crystal & symmetry & method & remark & energy of mixing from VRu8 and VCu8 in the I4/mmm structure [meV/atom] \\
\hline
VCu$_{4}$Ru$_{4}$ & I4/mmm & r²SCAN+D3(BJ)-ATM & doubtful: it includes the strain energy of another functional's geometry & 85.49 \\
VCu$_{3}$Ru$_{5}$ & Imm2 & r²SCAN+D3(BJ)-ATM & doubtful: it includes the strain energy of another functional's geometry & 25.01 \\